gaseous TeH(OSiMe3), name: hydrido(trimethylsiloxo)tellurium
functional: ωB97M-V//ωB97X-D3(BJ)
Te 5p component of the MO emptied upon vertical ionization: 88 %
O 2p component of the MO emptied upon vertical ionization: 9 %
r.m.s. radius of the orbital that loses an electron on vertical ionisation: 1.6 Å

gaseous TeCl3, name: tellurium trichloride
functional: ωB97M-V//ωB97X-D3(BJ)
Te 5p component of the MO emptied upon vertical ionization: 54 %
Cl 3p component of the MO emptied upon vertical ionization: 42 %
r.m.s. radius of the orbital that loses an electron on vertical ionisation: 2.0 Å

gaseous Te(SiMe3)2, name: bis(trimethylsilyl)tellurium
functional: ωB97M-V//ωB97X-D3(BJ)
Te 5p component of the MO emptied upon vertical ionization: 90 %
C 2p component of the MO emptied upon vertical ionization: 5 %
r.m.s. radius of the orbital that loses an electron on vertical ionisation: 1.8 Å

gaseous Te(CF3)2, name: bis(trifluoromethyl)tellurium
functional: ωB97M-V//ωB97X-D3(BJ)
Te 5p component of the MO emptied upon vertical ionization: 93 %
r.m.s. radius of the orbital that loses an electron on vertical ionisation: 1.6 Å

gaseous TeOF, name: fluorooxotellurium
functional: ωB97M-V//ωB97X-D3(BJ)
Te 5p component of the MO emptied upon vertical ionization: 62 %
O 2p component of the MO emptied upon vertical ionization: 31 %
F 2p component of the MO emptied upon vertical ionization: 5 %
r.m.s. radius of the orbital that loses an electron on vertical ionisation: 1.6 Å

gaseous Te(NH2)2, name: diamidotellurium
functional: ωB97M-V//ωB97X-D3(BJ)
Te 5p component of the MO emptied upon vertical ionization: 96 %
r.m.s. radius of the orbital that loses an electron on vertical ionisation: 1.6 Å

gaseous TeH, name: tellurium monohydride
functional: ωB97M-V//ωB97X-D3(BJ)
Te 5p component of the MO emptied upon vertical ionization: 100 %
r.m.s. radius of the orbital that loses an electron on vertical ionisation: 1.6 Å

gaseous TeCl(OiPr), name: chloro(isopropoxo)tellurium
functional: ωB97M-V//ωB97X-D3(BJ)
Te 5p component of the MO emptied upon vertical ionization: 81 %
Cl 3p component of the MO emptied upon vertical ionization: 11 %
O 2p component of the MO emptied upon vertical ionization: 5 %
r.m.s. radius of the orbital that loses an electron on vertical ionisation: 1.8 Å